r2SCAN run on Ga-site vacancy close to the SiO₂/GaN(11̄00) interface, GaN side of interface 2, depth 4.3 Å, 4 N first neighbours (remark: one site in one model; the same calculation in HSE06 missed its lab check) finished: transition level above valence band of GaN (0/-1) = 0.90 eV, transition level above valence band of GaN (-1/-2) = 1.38 eV, transition level above valence band of GaN (-2/-3) = 1.91 eV
HSE06 run on complex of one nitrogen vacancy and 2 hydrogen atoms near the interface of Al₂SiO₅ on GaN(0001), 1.5 Å deep in GaN, interface 1, Ga-face (0001) GaN/Al₂SiO₅ (remark: one site in one model; a metastable level; its depth differs with its charge; this method missed its lab check) finished: transition level above valence band of GaN (+1/0) = 3.17 eV, transition level above valence band of GaN (0/-1) = 3.05 eV
r2SCAN run on N vacancy close to the Si₃N₄/GaN interface for the two polar orientations of GaN, 1.4 Å into GaN from interface 1, Ga-polarity (0001) face of GaN touching Si₃N₄, 4 bonds to Ga (remark: one site in one model; one charge is only metastable; a lower state of another sort isn't counted; the same calculation in HSE06 missed its lab check) finished: transition level above valence band of GaN (0/-1) = 2.62 eV
r2SCAN run on an N vacancy with added H near the interface of Al2O3 on GaN(0001), 6.2 Å into the GaN from interface 2, the N face, (000-1), of GaN against Al2O3 (remark: one site in one model; the passivant doesn't stay bonded at the defect; the same calculation in HSE06 missed its lab check) finished: transition level above valence band of GaN (+2/0) = 1.59 eV